Relaxed structures from a DFT study of S at the Σ13 (31-40)[0001] symmetric tilt grain boundary in hcp Ru

They can include metastable forms and reference structures, such as a clean host or a free molecule. Learned potentials proposed many of the starting structures, and made any amorphous part.

A periodic cell (143 Ru and 1 S atoms), relaxed in r2SCAN with the first 24 atoms held:
144
Lattice="8.5247 0 0 4.2623 9.7498 0 0 0 23.9904" pbc="T T T"
Ru 3.197 2.252 0.565
Ru 7.459 2.252 0.565
Ru 5.328 8.077 0.669
Ru 9.591 8.077 0.669
Ru 7.459 9.561 0.87
Ru 11.722 9.561 0.87
Ru 5.328 5.434 0.982
Ru 9.591 5.434 0.982
Ru 3.197 6.902 1.822
Ru 7.459 6.902 1.822
Ru 5.328 2.799 1.96
Ru 9.591 2.799 1.96
Ru 5.328 7.674 22.031
Ru 9.591 7.674 22.031
Ru 3.197 2.027 22.169
Ru 7.459 2.027 22.169
Ru 1.066 0.559 23.008
Ru 5.328 0.559 23.008
Ru 3.197 4.686 23.12
Ru 7.459 4.686 23.12
Ru 5.328 3.202 23.321
Ru 9.591 3.202 23.321
Ru 3.197 7.127 23.426
Ru 7.459 7.127 23.426
Ru 3.196 4.311 2.227
Ru 7.46 4.311 2.228
Ru 1.066 0.185 2.489
Ru 5.329 0.185 2.487
Ru 3.197 1.628 3.044
Ru 7.461 1.628 3.044
Ru 5.329 7.274 3.241
Ru 9.591 7.274 3.243
Ru 7.461 8.783 3.584
Ru 11.722 8.783 3.584
Ru 5.329 4.67 3.755
Ru 9.592 4.672 3.758
Ru 3.197 6.136 4.328
Ru 7.462 6.136 4.328
Ru 1.067 2.031 4.542
Ru 5.329 2.033 4.538
Ru 3.194 3.538 4.872
Ru 7.464 3.538 4.872
Ru 5.33 9.173 5.088
Ru 9.592 9.173 5.088
Ru 3.195 0.903 5.635
Ru 7.463 0.903 5.635
Ru 5.329 6.534 5.83
Ru 9.592 6.528 5.836
Ru 7.461 8.043 6.187
Ru 11.723 8.043 6.188
Ru 5.33 3.922 6.378
Ru 9.592 3.912 6.414
Ru 3.201 5.398 6.93
Ru 7.457 5.398 6.93
Ru 5.33 1.291 7.144
Ru 1.067 1.29 7.158
Ru 3.196 2.795 7.478
Ru 7.463 2.795 7.478
Ru 5.33 8.444 7.689
Ru 9.592 8.443 7.685
Ru 3.199 0.153 8.254
Ru 7.461 0.152 8.254
Ru 5.33 5.784 8.431
Ru 9.592 5.771 8.437
Ru 3.197 7.295 8.768
Ru 7.463 7.294 8.768
Ru 5.33 3.201 8.962
Ru 9.592 3.217 9.003
Ru 3.199 4.648 9.545
Ru 7.462 4.649 9.545
Ru 1.069 0.461 9.804
Ru 5.33 0.511 9.782
Ru 3.208 2.032 10.067
Ru 7.45 2.031 10.065
Ru 9.593 7.645 10.174
Ru 5.33 7.666 10.182
Ru 7.519 9.124 11.055
Ru 11.666 9.124 11.055
Ru 5.33 5.05 11.174
S 1.062 2.313 11.323
Ru 9.592 4.874 11.308
Ru 3.181 6.502 11.339
Ru 7.478 6.502 11.339
Ru 5.33 2.609 11.408
Ru 9.592 7.512 12.549
Ru 3.244 1.687 12.638
Ru 7.417 1.687 12.638
Ru 5.33 7.464 12.556
Ru 1.067 0.139 12.886
Ru 5.331 0.218 12.869
Ru 3.257 4.384 13.021
Ru 7.404 4.385 13.021
Ru 9.594 2.936 13.585
Ru 5.329 2.874 13.807
Ru 3.192 6.983 13.961
Ru 7.468 6.983 13.96
Ru 5.33 5.469 14.247
Ru 9.592 5.46 14.2
Ru 7.461 9.579 14.483
Ru 11.723 9.58 14.484
Ru 5.33 8.144 15.022
Ru 9.592 8.138 15.038
Ru 3.181 2.488 15.183
Ru 7.479 2.489 15.183
Ru 1.067 0.99 15.514
Ru 5.329 0.99 15.561
Ru 3.194 5.081 15.736
Ru 7.464 5.081 15.737
Ru 9.592 3.601 16.249
Ru 5.33 3.603 16.302
Ru 7.461 7.72 16.521
Ru 11.722 7.72 16.521
Ru 5.329 6.206 16.857
Ru 9.591 6.21 16.855
Ru 3.189 0.587 17.053
Ru 7.468 0.588 17.054
Ru 5.329 8.849 17.6
Ru 9.592 8.845 17.608
Ru 3.193 3.208 17.792
Ru 7.466 3.208 17.792
Ru 1.067 1.706 18.153
Ru 5.329 1.701 18.161
Ru 3.198 5.818 18.366
Ru 7.461 5.818 18.366
Ru 5.33 4.332 18.903
Ru 9.592 4.33 18.89
Ru 7.46 8.447 19.122
Ru 11.724 8.446 19.122
Ru 5.329 6.947 19.456
Ru 9.591 6.944 19.454
Ru 3.196 1.294 19.658
Ru 7.462 1.294 19.659
Ru 5.329 9.57 20.24
Ru 9.591 9.571 20.244
Ru 3.197 3.926 20.401
Ru 7.462 3.926 20.401
Ru 1.066 2.424 20.745
Ru 5.329 2.424 20.748
Ru 3.196 6.522 20.944
Ru 7.461 6.522 20.944
Ru 5.329 5.07 21.503
Ru 9.592 5.069 21.501
Ru 7.46 9.192 21.771
Ru 11.723 9.192 21.771

A periodic cell (144 Ru and 1 S atoms), relaxed in r2SCAN with the first 24 atoms held:
145
Lattice="8.5247 0 0 4.2623 9.7498 0 0 0 23.9904" pbc="T T T"
Ru 3.197 2.252 0.565
Ru 7.459 2.252 0.565
Ru 5.328 8.077 0.669
Ru 9.591 8.077 0.669
Ru 7.459 9.561 0.87
Ru 11.722 9.561 0.87
Ru 5.328 5.434 0.982
Ru 9.591 5.434 0.982
Ru 3.197 6.902 1.822
Ru 7.459 6.902 1.822
Ru 5.328 2.799 1.96
Ru 9.591 2.799 1.96
Ru 5.328 7.674 22.031
Ru 9.591 7.674 22.031
Ru 3.197 2.027 22.169
Ru 7.459 2.027 22.169
Ru 1.066 0.559 23.008
Ru 5.328 0.559 23.008
Ru 3.197 4.686 23.12
Ru 7.459 4.686 23.12
Ru 5.328 3.202 23.321
Ru 9.591 3.202 23.321
Ru 3.197 7.127 23.426
Ru 7.459 7.127 23.426
Ru 3.199 4.312 2.208
Ru 7.461 4.311 2.205
Ru 1.068 0.187 2.471
Ru 5.331 0.186 2.472
Ru 3.2 1.624 3.026
Ru 7.462 1.621 3.023
Ru 5.329 7.273 3.223
Ru 9.594 7.273 3.224
Ru 7.463 8.787 3.563
Ru 11.725 8.785 3.567
Ru 5.333 4.671 3.733
Ru 9.594 4.672 3.732
Ru 3.201 6.13 4.304
Ru 7.464 6.136 4.297
Ru 1.07 2.033 4.51
Ru 5.332 2.032 4.512
Ru 3.2 3.538 4.846
Ru 7.465 3.536 4.843
Ru 5.335 9.172 5.062
Ru 9.594 9.173 5.064
Ru 3.201 0.906 5.598
Ru 7.464 0.905 5.596
Ru 5.33 6.53 5.792
Ru 9.601 6.532 5.792
Ru 7.467 8.036 6.154
Ru 11.728 8.035 6.158
Ru 5.335 3.92 6.351
Ru 9.595 3.919 6.355
Ru 3.206 5.397 6.892
Ru 7.472 5.409 6.854
Ru 1.066 1.282 7.105
Ru 5.336 1.289 7.1
Ru 3.203 2.792 7.449
Ru 7.467 2.795 7.443
Ru 5.341 8.416 7.644
Ru 9.595 8.419 7.655
Ru 3.214 0.143 8.188
Ru 7.461 0.117 8.164
Ru 5.327 5.795 8.38
Ru 9.614 5.793 8.386
Ru 7.47 7.284 8.729
Ru 3.207 7.294 8.752
Ru 5.323 3.204 8.934
Ru 9.629 3.192 8.947
Ru 7.447 4.722 9.425
Ru 3.215 4.652 9.504
Ru 1.074 0.469 9.667
Ru 5.331 0.491 9.71
Ru 7.422 1.946 9.966
Ru 3.227 2.002 9.974
Ru 5.347 7.678 10.158
Ru 9.598 7.674 10.166
Ru 7.457 9.162 10.961
Ru 11.727 9.158 10.976
Ru 9.682 5.083 11.12
Ru 5.363 5.039 11.19
S 7.91 3.673 11.337
Ru 3.276 6.538 11.343
Ru 1.143 2.329 11.377
Ru 5.244 2.54 11.399
Ru 7.468 6.596 11.353
Ru 5.35 7.531 12.576
Ru 9.617 7.505 12.566
Ru 3.226 1.662 12.697
Ru 7.422 1.67 12.702
Ru 1.059 0.19 12.933
Ru 5.328 0.174 12.911
Ru 3.201 4.351 13.025
Ru 7.373 4.479 13.249
Ru 5.3 2.877 13.823
Ru 9.607 2.873 13.8
Ru 3.195 6.993 13.976
Ru 7.465 6.988 14.015
Ru 5.279 5.49 14.302
Ru 9.601 5.474 14.294
Ru 7.458 9.587 14.525
Ru 11.716 9.585 14.523
Ru 5.322 8.135 15.077
Ru 9.589 8.142 15.064
Ru 3.186 2.489 15.243
Ru 7.451 2.499 15.249
Ru 1.056 0.994 15.589
Ru 5.324 0.994 15.599
Ru 3.185 5.09 15.786
Ru 7.458 5.114 15.84
Ru 5.319 3.618 16.341
Ru 9.58 3.614 16.339
Ru 7.456 7.723 16.56
Ru 11.716 7.724 16.551
Ru 5.316 6.225 16.898
Ru 9.591 6.221 16.892
Ru 3.189 0.588 17.092
Ru 7.455 0.584 17.095
Ru 5.325 8.848 17.639
Ru 9.586 8.847 17.637
Ru 3.191 3.21 17.831
Ru 7.454 3.209 17.835
Ru 1.06 1.705 18.192
Ru 5.324 1.704 18.19
Ru 3.192 5.819 18.395
Ru 7.454 5.827 18.411
Ru 5.326 4.334 18.933
Ru 9.586 4.334 18.932
Ru 11.719 8.449 19.146
Ru 7.457 8.451 19.154
Ru 5.323 6.948 19.484
Ru 9.589 6.948 19.482
Ru 3.193 1.296 19.681
Ru 7.456 1.293 19.683
Ru 5.326 9.575 20.263
Ru 9.588 9.575 20.262
Ru 3.195 3.931 20.427
Ru 7.457 3.931 20.432
Ru 1.064 2.426 20.764
Ru 5.327 2.426 20.765
Ru 3.195 6.522 20.96
Ru 7.458 6.522 20.962
Ru 5.325 5.076 21.522
Ru 9.589 5.076 21.521
Ru 7.459 9.193 21.787
Ru 11.721 9.192 21.786

A periodic cell (143 Ru and 1 S atoms), relaxed in r2SCAN with the first 24 atoms held:
144
Lattice="8.5247 0 0 4.2623 9.7498 0 0 0 23.9904" pbc="T T T"
Ru 3.197 2.252 0.565
Ru 7.459 2.252 0.565
Ru 5.328 8.077 0.669
Ru 9.591 8.077 0.669
Ru 7.459 9.561 0.87
Ru 11.722 9.561 0.87
Ru 5.328 5.434 0.982
Ru 9.591 5.434 0.982
Ru 3.197 6.902 1.822
Ru 7.459 6.902 1.822
Ru 5.328 2.799 1.96
Ru 9.591 2.799 1.96
Ru 5.328 7.674 22.031
Ru 9.591 7.674 22.031
Ru 3.197 2.027 22.169
Ru 7.459 2.027 22.169
Ru 1.066 0.559 23.008
Ru 5.328 0.559 23.008
Ru 3.197 4.686 23.12
Ru 7.459 4.686 23.12
Ru 5.328 3.202 23.321
Ru 9.591 3.202 23.321
Ru 3.197 7.127 23.426
Ru 7.459 7.127 23.426
Ru 3.198 4.308 2.225
Ru 7.459 4.308 2.225
Ru 1.066 0.185 2.488
Ru 5.328 0.188 2.482
Ru 3.198 1.634 3.043
Ru 7.46 1.635 3.044
Ru 5.328 7.271 3.242
Ru 9.591 7.27 3.24
Ru 7.461 8.784 3.583
Ru 11.722 8.784 3.583
Ru 5.329 4.669 3.755
Ru 9.591 4.671 3.752
Ru 3.199 6.133 4.329
Ru 7.458 6.133 4.329
Ru 1.066 2.034 4.544
Ru 5.329 2.034 4.543
Ru 3.195 3.544 4.877
Ru 7.462 3.544 4.877
Ru 5.329 9.168 5.085
Ru 9.591 9.165 5.085
Ru 3.194 0.895 5.634
Ru 7.463 0.895 5.634
Ru 5.329 6.535 5.836
Ru 9.591 6.538 5.831
Ru 7.458 8.034 6.174
Ru 11.725 8.034 6.174
Ru 5.329 3.937 6.385
Ru 9.592 3.952 6.404
Ru 3.196 5.421 6.947
Ru 7.461 5.421 6.946
Ru 1.066 1.282 7.129
Ru 5.329 1.293 7.128
Ru 3.203 2.789 7.467
Ru 7.456 2.79 7.467
Ru 9.592 8.478 7.636
Ru 5.329 8.427 7.691
Ru 3.183 0.159 8.205
Ru 7.475 0.158 8.207
Ru 9.592 5.726 8.45
Ru 5.329 5.784 8.445
Ru 7.511 7.33 8.857
Ru 11.672 7.33 8.857
Ru 5.329 3.152 8.958
Ru 9.591 3.163 8.966
Ru 3.213 4.588 9.517
Ru 7.446 4.588 9.517
Ru 1.069 0.461 9.823
Ru 5.329 0.377 9.857
Ru 3.193 1.959 10.041
Ru 7.467 1.958 10.04
S 9.59 7.805 9.987
Ru 5.329 7.683 10.19
Ru 9.591 4.973 11.105
Ru 5.328 4.956 11.163
Ru 3.284 6.435 11.318
Ru 7.372 6.434 11.318
Ru 5.331 2.547 11.407
Ru 9.592 2.59 11.417
Ru 7.339 9.066 11.511
Ru 11.844 9.068 11.507
Ru 9.591 7.461 12.299
Ru 5.329 7.45 12.557
Ru 3.198 1.746 12.678
Ru 7.461 1.746 12.679
Ru 5.329 0.25 12.873
Ru 1.067 0.279 12.917
Ru 3.205 4.359 13.042
Ru 7.451 4.358 13.041
Ru 5.328 2.878 13.813
Ru 9.591 2.877 13.824
Ru 3.184 6.987 13.899
Ru 7.473 6.987 13.899
Ru 5.328 5.479 14.231
Ru 9.59 5.492 14.159
Ru 7.466 9.591 14.421
Ru 11.716 9.591 14.422
Ru 9.591 8.117 14.93
Ru 5.329 8.13 15.008
Ru 3.199 2.474 15.239
Ru 7.457 2.475 15.238
Ru 1.066 0.968 15.569
Ru 5.328 0.96 15.558
Ru 3.185 5.097 15.725
Ru 7.471 5.096 15.725
Ru 5.328 3.617 16.31
Ru 9.591 3.617 16.308
Ru 7.468 7.722 16.488
Ru 11.715 7.722 16.489
Ru 5.328 6.218 16.842
Ru 9.59 6.223 16.834
Ru 3.199 0.573 17.074
Ru 7.457 0.573 17.073
Ru 5.329 8.84 17.604
Ru 9.591 8.838 17.589
Ru 3.198 3.208 17.808
Ru 7.459 3.208 17.808
Ru 1.066 1.704 18.169
Ru 5.328 1.699 18.166
Ru 3.196 5.824 18.356
Ru 7.461 5.824 18.356
Ru 5.329 4.334 18.91
Ru 9.591 4.334 18.907
Ru 7.46 8.441 19.114
Ru 11.721 8.44 19.114
Ru 9.59 6.943 19.446
Ru 5.328 6.944 19.451
Ru 3.197 1.291 19.661
Ru 7.459 1.291 19.661
Ru 5.329 9.568 20.24
Ru 9.591 9.566 20.235
Ru 3.197 3.93 20.412
Ru 7.459 3.93 20.413
Ru 1.066 2.424 20.751
Ru 5.328 2.422 20.751
Ru 3.196 6.523 20.942
Ru 7.46 6.523 20.942
Ru 5.328 5.073 21.506
Ru 9.591 5.074 21.505
Ru 7.46 9.19 21.769
Ru 11.722 9.19 21.769

A periodic cell (144 Ru and 1 S atoms), relaxed in r2SCAN with the first 24 atoms held:
145
Lattice="8.5247 0 0 4.2623 9.7498 0 0 0 23.9904" pbc="T T T"
Ru 3.197 2.252 0.565
Ru 7.459 2.252 0.565
Ru 5.328 8.077 0.669
Ru 9.591 8.077 0.669
Ru 7.459 9.561 0.87
Ru 11.722 9.561 0.87
Ru 5.328 5.434 0.982
Ru 9.591 5.434 0.982
Ru 3.197 6.902 1.822
Ru 7.459 6.902 1.822
Ru 5.328 2.799 1.96
Ru 9.591 2.799 1.96
Ru 5.328 7.674 22.031
Ru 9.591 7.674 22.031
Ru 3.197 2.027 22.169
Ru 7.459 2.027 22.169
Ru 1.066 0.559 23.008
Ru 5.328 0.559 23.008
Ru 3.197 4.686 23.12
Ru 7.459 4.686 23.12
Ru 5.328 3.202 23.321
Ru 9.591 3.202 23.321
Ru 3.197 7.127 23.426
Ru 7.459 7.127 23.426
Ru 3.203 4.313 2.205
Ru 7.465 4.312 2.208
Ru 1.074 0.19 2.472
Ru 5.338 0.192 2.468
Ru 3.206 1.635 3.022
Ru 7.471 1.63 3.027
Ru 5.336 7.282 3.224
Ru 9.598 7.281 3.222
Ru 7.472 8.792 3.562
Ru 11.733 8.79 3.567
Ru 5.339 4.683 3.731
Ru 9.604 4.683 3.732
Ru 3.211 6.148 4.307
Ru 7.473 6.146 4.3
Ru 1.078 2.044 4.509
Ru 5.349 2.048 4.504
Ru 7.475 3.549 4.848
Ru 3.214 3.551 4.843
Ru 5.345 9.181 5.061
Ru 9.61 9.184 5.058
Ru 3.221 0.925 5.563
Ru 7.483 0.913 5.592
Ru 5.351 6.55 5.797
Ru 9.606 6.545 5.796
Ru 11.746 8.048 6.162
Ru 7.481 8.055 6.153
Ru 5.348 3.934 6.358
Ru 9.616 3.934 6.354
Ru 3.226 5.423 6.883
Ru 7.479 5.397 6.876
Ru 1.079 1.312 7.089
Ru 5.373 1.311 7.082
Ru 3.219 2.805 7.437
Ru 7.488 2.805 7.446
Ru 9.648 8.456 7.649
Ru 5.34 8.447 7.661
Ru 3.198 0.244 8.094
Ru 7.532 0.181 8.224
Ru 5.348 5.804 8.389
Ru 9.623 5.792 8.367
Ru 3.247 7.303 8.741
Ru 7.482 7.263 8.703
Ru 5.353 3.201 8.937
Ru 9.613 3.213 8.939
Ru 7.485 4.647 9.448
Ru 3.222 4.646 9.464
Ru 5.439 0.6 9.682
Ru 1.084 0.528 9.814
Ru 3.213 2.109 10.047
Ru 7.529 2.072 10.046
S 7.922 9.072 10.059
Ru 9.69 7.617 10.151
Ru 5.343 7.677 10.209
Ru 11.779 9.164 11.033
Ru 5.301 4.989 11.097
Ru 9.601 5.025 11.118
Ru 3.202 6.496 11.339
Ru 5.336 2.592 11.427
Ru 9.628 2.613 11.443
Ru 7.431 6.384 11.354
Ru 7.218 8.858 12.064
Ru 5.255 7.346 12.61
Ru 9.558 7.414 12.58
Ru 3.185 1.696 12.713
Ru 7.421 1.689 12.68
Ru 0.954 0.228 13.025
Ru 5.329 0.181 12.967
Ru 7.432 4.319 13.047
Ru 3.15 4.351 13.046
Ru 5.304 2.855 13.836
Ru 9.546 2.852 13.846
Ru 3.153 6.943 14
Ru 7.429 6.947 13.968
Ru 5.303 5.42 14.294
Ru 9.553 5.442 14.274
Ru 7.426 9.609 14.55
Ru 11.675 9.563 14.549
Ru 9.546 8.11 15.049
Ru 5.297 8.117 15.051
Ru 3.17 2.456 15.262
Ru 7.428 2.457 15.263
Ru 1.031 0.959 15.624
Ru 5.301 0.956 15.61
Ru 7.435 5.05 15.803
Ru 3.164 5.063 15.783
Ru 5.299 3.584 16.348
Ru 9.57 3.586 16.347
Ru 7.431 7.699 16.546
Ru 11.694 7.697 16.546
Ru 5.306 6.188 16.885
Ru 9.562 6.19 16.888
Ru 3.173 0.565 17.141
Ru 7.432 0.555 17.111
Ru 5.308 8.824 17.64
Ru 9.564 8.822 17.637
Ru 3.176 3.19 17.841
Ru 7.439 3.191 17.837
Ru 1.043 1.688 18.21
Ru 5.311 1.685 18.206
Ru 3.178 5.804 18.394
Ru 7.44 5.807 18.395
Ru 5.312 4.322 18.931
Ru 9.575 4.322 18.932
Ru 7.443 8.432 19.148
Ru 11.706 8.433 19.148
Ru 5.312 6.93 19.479
Ru 9.576 6.93 19.478
Ru 3.184 1.282 19.694
Ru 7.445 1.278 19.692
Ru 5.318 9.563 20.263
Ru 9.578 9.563 20.26
Ru 3.187 3.926 20.431
Ru 7.448 3.925 20.429
Ru 1.059 2.417 20.769
Ru 5.322 2.417 20.769
Ru 3.188 6.512 20.962
Ru 7.45 6.51 20.964
Ru 5.32 5.071 21.523
Ru 9.582 5.072 21.522
Ru 7.454 9.189 21.787
Ru 11.716 9.19 21.785

A periodic cell (143 Ru and 1 S atoms), relaxed in r2SCAN with the first 24 atoms held:
144
Lattice="8.5247 0 0 4.2623 9.7498 0 0 0 23.9904" pbc="T T T"
Ru 3.197 2.252 0.565
Ru 7.459 2.252 0.565
Ru 5.328 8.077 0.669
Ru 9.591 8.077 0.669
Ru 7.459 9.561 0.87
Ru 11.722 9.561 0.87
Ru 5.328 5.434 0.982
Ru 9.591 5.434 0.982
Ru 3.197 6.902 1.822
Ru 7.459 6.902 1.822
Ru 5.328 2.799 1.96
Ru 9.591 2.799 1.96
Ru 5.328 7.674 22.031
Ru 9.591 7.674 22.031
Ru 3.197 2.027 22.169
Ru 7.459 2.027 22.169
Ru 1.066 0.559 23.008
Ru 5.328 0.559 23.008
Ru 3.197 4.686 23.12
Ru 7.459 4.686 23.12
Ru 5.328 3.202 23.321
Ru 9.591 3.202 23.321
Ru 3.197 7.127 23.426
Ru 7.459 7.127 23.426
Ru 3.199 4.313 2.211
Ru 7.459 4.312 2.211
Ru 1.068 0.19 2.479
Ru 5.33 0.189 2.479
Ru 3.2 1.632 3.036
Ru 7.461 1.633 3.036
Ru 5.329 7.282 3.232
Ru 9.593 7.283 3.234
Ru 7.462 8.79 3.573
Ru 11.724 8.79 3.573
Ru 5.331 4.681 3.74
Ru 9.592 4.682 3.732
Ru 3.199 6.149 4.321
Ru 7.462 6.15 4.318
Ru 1.068 2.043 4.523
Ru 5.332 2.045 4.526
Ru 3.2 3.549 4.85
Ru 7.463 3.551 4.852
Ru 5.332 9.185 5.07
Ru 9.594 9.183 5.07
Ru 3.202 0.915 5.616
Ru 7.463 0.912 5.613
Ru 5.329 6.554 5.817
Ru 9.593 6.55 5.824
Ru 7.459 8.055 6.172
Ru 11.732 8.059 6.173
Ru 5.331 3.938 6.365
Ru 9.598 3.944 6.36
Ru 3.208 5.416 6.909
Ru 7.456 5.424 6.907
Ru 1.071 1.31 7.123
Ru 5.334 1.305 7.128
Ru 3.205 2.805 7.444
Ru 7.464 2.806 7.442
Ru 5.336 8.46 7.677
Ru 9.596 8.462 7.663
Ru 3.201 0.174 8.244
Ru 7.471 0.182 8.25
Ru 5.327 5.809 8.428
Ru 9.605 5.817 8.383
Ru 11.723 7.319 8.747
Ru 7.461 7.317 8.761
Ru 5.33 3.216 8.944
Ru 9.594 3.221 8.901
Ru 7.447 4.671 9.465
Ru 3.197 4.659 9.551
Ru 5.342 0.546 9.768
Ru 1.077 0.56 9.798
Ru 3.213 2.051 10.011
Ru 7.473 2.076 10.028
Ru 9.61 7.718 10.148
Ru 5.308 7.7 10.173
Ru 7.472 9.17 11.006
Ru 11.729 9.208 10.999
Ru 5.359 5.064 11.149
Ru 3.23 6.541 11.314
Ru 7.542 6.497 11.312
Ru 5.328 2.63 11.425
Ru 9.69 2.77 11.389
S 9.232 4.981 11.965
Ru 9.613 7.575 12.541
Ru 7.462 1.698 12.642
Ru 5.363 7.497 12.558
Ru 3.204 1.677 12.656
Ru 5.345 0.232 12.847
Ru 1.065 0.254 12.769
Ru 3.228 4.29 12.966
Ru 7.38 4.321 13.175
Ru 5.296 2.833 13.833
Ru 9.594 2.814 13.833
Ru 3.205 6.978 13.943
Ru 7.462 6.978 13.967
Ru 5.31 5.461 14.249
Ru 9.601 5.45 14.255
Ru 7.456 9.571 14.465
Ru 11.732 9.571 14.465
Ru 5.33 8.12 15.033
Ru 9.595 8.116 15.051
Ru 7.457 2.462 15.236
Ru 3.19 2.456 15.251
Ru 1.062 0.957 15.585
Ru 5.329 0.958 15.584
Ru 3.198 5.082 15.758
Ru 7.453 5.088 15.769
Ru 5.324 3.6 16.321
Ru 9.59 3.605 16.32
Ru 7.458 7.704 16.535
Ru 11.724 7.706 16.531
Ru 5.324 6.206 16.869
Ru 9.589 6.211 16.88
Ru 3.196 0.56 17.08
Ru 7.458 0.558 17.081
Ru 5.329 8.83 17.622
Ru 9.589 8.829 17.622
Ru 3.194 3.196 17.818
Ru 7.458 3.197 17.815
Ru 1.063 1.686 18.175
Ru 5.327 1.689 18.177
Ru 3.198 5.804 18.374
Ru 7.457 5.809 18.384
Ru 5.327 4.322 18.919
Ru 9.589 4.32 18.92
Ru 7.458 8.436 19.138
Ru 11.722 8.437 19.133
Ru 5.326 6.932 19.467
Ru 9.591 6.932 19.468
Ru 3.196 1.284 19.671
Ru 7.458 1.284 19.671
Ru 5.328 9.565 20.253
Ru 9.591 9.565 20.253
Ru 3.196 3.923 20.418
Ru 7.459 3.923 20.417
Ru 1.065 2.417 20.757
Ru 5.328 2.417 20.757
Ru 3.196 6.516 20.954
Ru 7.459 6.516 20.956
Ru 5.328 5.07 21.512
Ru 9.59 5.07 21.514
Ru 7.459 9.189 21.779
Ru 11.722 9.189 21.777

A periodic cell (144 Ru and 1 S atoms), relaxed in r2SCAN with the first 24 atoms held:
145
Lattice="8.5247 0 0 4.2623 9.7498 0 0 0 23.9904" pbc="T T T"
Ru 3.197 2.252 0.565
Ru 7.459 2.252 0.565
Ru 5.328 8.077 0.669
Ru 9.591 8.077 0.669
Ru 7.459 9.561 0.87
Ru 11.722 9.561 0.87
Ru 5.328 5.434 0.982
Ru 9.591 5.434 0.982
Ru 3.197 6.902 1.822
Ru 7.459 6.902 1.822
Ru 5.328 2.799 1.96
Ru 9.591 2.799 1.96
Ru 5.328 7.674 22.031
Ru 9.591 7.674 22.031
Ru 3.197 2.027 22.169
Ru 7.459 2.027 22.169
Ru 1.066 0.559 23.008
Ru 5.328 0.559 23.008
Ru 3.197 4.686 23.12
Ru 7.459 4.686 23.12
Ru 5.328 3.202 23.321
Ru 9.591 3.202 23.321
Ru 3.197 7.127 23.426
Ru 7.459 7.127 23.426
Ru 3.197 4.31 2.208
Ru 7.46 4.31 2.209
Ru 1.066 0.187 2.463
Ru 5.328 0.186 2.466
Ru 3.198 1.622 3.017
Ru 7.461 1.62 3.021
Ru 5.329 7.269 3.218
Ru 9.59 7.269 3.22
Ru 7.459 8.785 3.557
Ru 11.723 8.784 3.561
Ru 5.328 4.67 3.73
Ru 9.591 4.67 3.731
Ru 3.199 6.13 4.301
Ru 7.46 6.129 4.298
Ru 1.068 2.029 4.498
Ru 5.328 2.028 4.5
Ru 3.199 3.534 4.839
Ru 7.46 3.53 4.835
Ru 5.332 9.168 5.057
Ru 9.59 9.166 5.057
Ru 3.199 0.899 5.582
Ru 7.457 0.894 5.596
Ru 5.328 6.524 5.793
Ru 9.592 6.525 5.791
Ru 11.723 8.032 6.147
Ru 7.46 8.036 6.151
Ru 5.33 3.916 6.344
Ru 9.594 3.918 6.347
Ru 3.194 5.401 6.89
Ru 7.462 5.381 6.871
Ru 1.067 1.29 7.062
Ru 5.332 1.289 7.082
Ru 3.202 2.788 7.439
Ru 7.465 2.789 7.439
Ru 5.309 8.429 7.64
Ru 9.61 8.429 7.644
Ru 3.211 0.146 8.151
Ru 7.451 0.162 8.163
Ru 5.323 5.75 8.347
Ru 9.592 5.761 8.361
Ru 3.19 7.277 8.73
Ru 7.467 7.26 8.658
Ru 5.328 3.18 8.931
Ru 9.595 3.181 8.939
Ru 7.465 4.615 9.488
Ru 3.205 4.654 9.486
Ru 1.16 0.592 9.605
Ru 5.257 0.53 9.651
Ru 7.438 2.01 10.017
Ru 3.211 2.054 10.021
Ru 5.462 7.549 10.117
Ru 9.49 7.59 10.129
Ru 7.513 9.15 11.026
Ru 9.606 5.01 11.139
Ru 5.3 5.055 11.164
Ru 3.142 6.55 11.317
S 4.62 9.234 11.297
Ru 11.008 9.208 11.328
Ru 5.33 2.598 11.413
Ru 9.564 2.583 11.421
Ru 7.468 6.459 11.354
Ru 5.412 7.405 12.594
Ru 9.538 7.462 12.558
Ru 3.207 1.749 12.699
Ru 7.424 1.746 12.717
Ru 3.204 4.386 13.044
Ru 1.171 0.279 13.122
Ru 5.219 0.261 13.065
Ru 7.464 4.364 13.059
Ru 5.319 2.897 13.839
Ru 9.592 2.889 13.842
Ru 3.187 6.988 13.958
Ru 7.467 6.975 14.026
Ru 5.317 5.476 14.283
Ru 9.595 5.479 14.266
Ru 11.706 9.615 14.536
Ru 7.472 9.59 14.618
Ru 5.301 8.142 15.062
Ru 9.608 8.138 15.06
Ru 3.198 2.49 15.272
Ru 7.46 2.497 15.273
Ru 5.334 1.001 15.642
Ru 1.057 1.005 15.66
Ru 3.194 5.098 15.778
Ru 7.459 5.091 15.789
Ru 9.59 3.622 16.348
Ru 5.328 3.619 16.351
Ru 7.457 7.723 16.553
Ru 11.72 7.722 16.551
Ru 5.325 6.218 16.893
Ru 9.591 6.218 16.889
Ru 3.196 0.589 17.131
Ru 7.457 0.584 17.123
Ru 5.326 8.848 17.644
Ru 9.589 8.846 17.64
Ru 3.197 3.215 17.842
Ru 7.459 3.213 17.846
Ru 1.064 1.712 18.22
Ru 5.328 1.71 18.215
Ru 3.196 5.824 18.394
Ru 7.46 5.82 18.4
Ru 5.327 4.338 18.938
Ru 9.591 4.338 18.938
Ru 11.721 8.448 19.149
Ru 7.458 8.448 19.155
Ru 5.329 6.945 19.481
Ru 9.589 6.946 19.479
Ru 3.197 1.296 19.699
Ru 7.458 1.294 19.694
Ru 5.328 9.575 20.269
Ru 9.59 9.575 20.267
Ru 3.197 3.935 20.435
Ru 7.459 3.934 20.434
Ru 1.065 2.428 20.773
Ru 5.328 2.429 20.773
Ru 3.197 6.521 20.962
Ru 7.459 6.521 20.963
Ru 5.328 5.079 21.526
Ru 9.59 5.078 21.526
Ru 7.46 9.193 21.789
Ru 11.722 9.192 21.788
